DFT results

ZnO (P63mc) with Ge on 1.39% of the Zn sites (5.9×10²⁰ cm⁻³), periodic array of neutral dopants, at the undoped r2SCAN lattice, no spin-orbit coupling | r²SCAN (remark: not checked against measurements) | impurity potential seen by electrons 0.54 eV from E_C at a crystal momentum transfer of 0.40 Å⁻¹ (rms matrix element × V_cell) 170 eV Å³
amorphous WO3 with 4.1 OH/nm² (model of the native oxide on W), reaction O-H* + Hf(NMe2)4 → O-Hf(NMe2)3* + HNMe2 (with further changes of bonds; Hf(NMe2)4 = tetrakis(dimethylamido)hafnium), supercell area of 1.46 nm² | rev-vdW-DF2//r²SCAN+rVV10 (remark: not checked against measurements; includes a surface proton's move; one patch of a glass that a learned potential made; other bonds change too) | energy of the separated products relative to the separated reactants -3.07 eV
Ir(acac)(CO)2 adsorbed on Ir(111) precovered with 2.5 acac per nm², 1.61 nm² cell, acac: acetylacetonate | r²SCAN+rVV10//rev-vdW-DF2 (remark: a rough estimate, and no saddle; the path's top lies elsewhere) | E_barrier for adlayer penetration, from the gas phase 0.47 eV
adlayer of atomic Si on Si-terminated tetragonal WSi2(112), A = 1.24 nm² | rev-vdW-DF2 (remark: not checked against measurements; the surface itself rearranges) | integral formation energy per adsorbate at 7.2 nm⁻², SiH4(g)/H2(g) references -0.13 eV | integral formation energy per adsorbate at 14.5 nm⁻², SiH4(g)/H2(g) references -0.06 eV | integral formation energy per adsorbate at 16.9 nm⁻², SiH4(g)/H2(g) references -0.01 eV
CH2CN adsorbed on the (111) face of NiSi terminated by both nickel and silicon and already bearing 13.0 silicon adatoms per square nanometer, A = 1.16 nm² | RPBE//rev-vdW-DF2 (remark: the same calculation in rev-vdW-DF2 missed its lab check on clean surfaces) | formation energy referenced to gas-phase CH4, NH3 and H2 3.18 eV | change in E_ads with respect to the pristine surface (positive = less strongly bound) 0.06 eV
glassy In2O3, O atom (bonded to 4 In at 2.11 to 2.59 Å) (the lower in coupling of 2 such), pristine, quenched model 4 | LAK on r²SCAN geometries (remark: such values missed their lab check; a learned potential made the glass) | nuclear quadrupole coupling constant C_Q of ¹⁷O -3.02 MHz
(La, Ta) co-doped monoclinic ZrO2 (P21/c) with 6.25% La and 6.25% Ta on the cation sites, σ = 0, single SQS configuration, Zr28La2Ta2O64 | HSE06 on r²SCAN+rVV10 geometries (remark: not checked against measurements) | HOMO energy relative to the polar Pca2_1 phase, anion-aligned -0.02 eV | lowest unoccupied level relative to that of the polar Pca21 phase, aligned at the anions -0.15 eV
beta-Ga2O3, As_O, 3-fold Ga-coordinated O site, mean distance 1.91 Å, total magnetic moment 1 μB for q = +2 and 0 μB for q = +1, metastable configuration for q = +1 | r²SCAN (remark: one charge is never the lowest (negative U); this method missed its lab check) | (+2/+1) level relative to the valence band maximum 1.40 eV | (+2/+1) level's depth below the conduction band minimum 1.62 eV
the gas-phase dissociative ionization e⁻ + dmamp → (CH3)2NCH2C(O)CH3 + CH3⁺ + 2 e⁻, parent molecule: 1-dimethylamino-2-methyl-2-propoxyl radical | PBE0-D3(BJ)//ωB97X-D3(BJ) (remark: not checked against measurements) | 0 K thermochemical threshold energy 10.33 eV
O-deficient site (V_O) with added H close to the a-HfO2/a-InGaZnO4 interface, 1.0 Å into the a-InGaZnO4 from interface 1 | HISS (remark: one site in one model; the passivant doesn't stay bonded at the defect; includes a wider rearrangement of the stack; its depth differs with its charge; not checked against measurements) | H binding energy at fixed charge state q = +1 (free-atom reference, positive = bound) 3.62 eV
Mg dopant on the Al sublattice at the (21-30)-plane 180° domain wall in wurtzite AlN, -2% biaxial basal-plane strain, IDB* whose step shifts kinks spaced 2½ cells apart, defect in charge state -1, 81 Å² of boundary per defect | HSE06 on r²SCAN+rVV10 geometries (remark: not checked against measurements; a deeper place may be missing; uncorrected for its images' field, which can attract the wall) | trapping energy of the defect at the domain wall, positive if attractive 0.048 eV
protolytic elimination of HCl from SiCl4 + HI to form SiCl3I in the gas phase | transition-state theory with Eckart tunneling on ωB97M-V//ωB97X-D3(BJ) (remark: this method missed its lab check on rates) | log10 rate constant (cm3 molecule-1 s-1, 100 °C, high-P limit) -39.0 | log10 rate constant (cm3 molecule-1 s-1, 200 °C, high-P limit) -33.4 | log10 rate constant (cm3 molecule-1 s-1, 300 °C, high-P limit) -29.8 | log10 rate constant (cm3 molecule-1 s-1, 400 °C, high-P limit) -27.2
vapor-phase ligand metathesis of MoO2Cl2 with SiH2I2 giving MoO2ClI and SiH2ClI | PW6B95-D3(BJ)//ωB97X-D3(BJ) (remark: not checked against measurements) | heat of reaction ΔH at 298 K -15.0 kJ/mol
gas-phase dissociative electron attachment e⁻ + SnMe3(dmp) → SnMe2(dmp) + CH3⁻, dmp: 3-dimethylaminopropyl | B2GP-PLYP-D3(BJ)//ωB97X-D3(BJ) (remark: not checked against measurements) | 0 K thermochemical threshold energy 2.90 eV
otherwise H-covered Si(110), band of the bend of H bonded to Ge and Si (the higher in wavenumber of 2 such; one mode per cell) at the reacting site after the step GeH3* → GeH* + H2(g) (at two bonded surface atoms (Si-GeH3 and Si-H)), 1.3 nm² cell | r²SCAN+rVV10 (remark: the product may have lower forms) | band position (harmonic approximation) 809 cm^-1 | harmonic band position after H → D exchange 573 cm^-1
OH-terminated amorphous SiO2 (4.1 OH nm⁻²), reaction O-H* + MoCl5 → O-MoCl4* + HCl, supercell area of 1.45 nm² | optB88-vdW//r²SCAN+rVV10 (remark: not checked against measurements; one patch of a glass that a learned potential made; the slab has a lower form) | ΔE_r for forming the adsorbed products from the non-interacting reactants -0.80 eV | energy of the separated products relative to the separated reactants -0.40 eV | E(separated products) − E(separated reactants), with the surface annealed -0.63 eV | desorption energy E_des of the gas-phase product 0.40 eV